{"compound": "orthorhombic Mg4La2IrCu", "space_group": "Amm2, No. 38", "system": "neutral Ir_Mg (next to 1 Cu, 2 Ir, 5 La and 4 Mg), 24-site supercell, all Δμ = 0 relative to the elemental phases", "method": "N12", "remark": "doubtful: it includes the strain energy of another functional's geometry", "formation energy [eV]": 0.31}
{"compound": "Sr2BeP2", "space_group": "Cmc21", "method": "PBEsol", "remark": "without LO-TO splitting", "ω_max(Γ) [cm^-1]": 565}
{"compound": "monoclinic VIr2Te6", "space_group": "C2/m, No. 12", "method": "PBEsol", "density of states N(E) averaged over approximately EF ± 0.4 eV [states/eV per atom]": 0.528, "spin polarisation near the Fermi level [%]": 26.42, "largest single-site spin moment (m_max) [μB]": 1.337}
{"compound": "orthorhombic Ti2N2S", "space_group": "Cmc21, No. 36", "method": "HSE06", "ΔEf [eV atom⁻¹]": -1.39}
{"compound": "tetragonal ordered Ta7W0.5Mo0.5", "space_group": "P4/mmm, No. 123", "system": "neutral W_Ta (site 4 of 5), cell size N_atoms = 32", "method": "HSEsol", "density of states N(E) averaged over approximately EF ± 0.4 eV [states/eV per atom]": 0.971}
{"compound": "rhombohedral BaAgF6", "space_group": "R-3m, No. 166", "system": "(11-20) surface plane, thickness t = 3.8 Å", "method": "r2SCAN", "E_surf [J m-2]": 0.24}
{"compound": "InAl4As4Sb", "space_group": "R3m", "system": "neutral As-on-Sb antisite, 40-atom cell", "method": "SCAN0", "calculated maximum gap around the Fermi energy [eV]": 2.319, "calculated gap between the highest occupied and lowest unoccupied levels [eV]": 2.319}
{"compound": "tetragonal Li2RaSiS4", "space_group": "I-42m, No. 121", "system": "(100) surface plane, thickness t = 13.2 Å", "method": "N12", "conduction band minimum below the vacuum level [eV]": 2.70}
{"compound": "Hf2ZrSn2S10", "space_group": "Cm", "system": "sheet, 1 layer", "method": "rVV10", "calculated energy gap [eV]": 0.77}
{"compound": "hexagonal Mg3La3Ir2Au", "space_group": "P-62m, No. 189", "system": "(10-10) surface plane, thickness t = 13.1 Å", "method": "SOGGA", "density of states N(E) averaged over approximately EF ± 0.2 eV [states/eV per atom]": 0.627}
{"compound": "monoclinic NiFe", "space_group": "P2/m, No. 10", "method": "HSEsol", "calculated energy gap [eV]": 0.00}
{"compound": "VPd2", "system": "(100) slab, about 12 Å thick, with copper in place of the outermost palladium", "method": "r2SCAN", "density of states N(E) averaged over approximately EF ± 0.2 eV [states/eV per atom]": 0.771}